crystal, space group, case, functional, remark, surface energy γ [J/m²]
(001) weberite cadmium pyroantimonate surface, -, -, r2SCAN, perhaps lowered by a distortion, 1.53
GdTiO3, Pnma, (001) surface, r2SCAN, -, 1.38
(011) RuMo3Nb4 surface, Pmmm, -, r2SCAN, -, 3.07
(103) SnHg2SiP4 surface, I-4, -, r2SCAN+rVV10, -, 0.82
(10-10) Sc5Te3 surface, P63/mcm, -, r2SCAN+rVV10, -, 0.80
(111) TbLa3 surface, I4/mmm, -, r2SCAN, -, 0.85
(310) TaTiN surface, Cmmm, -, r2SCAN, -, 2.50
(11-21) SnGe4O9 surface, P321, -, r2SCAN, -, 0.55